First-principles data

According to HISS, gallium(III) antimonide (GaSb) has a theoretical smallest direct gap of 1.145 eV. As measured, it has a band gap of 0.72 eV (sphalerite).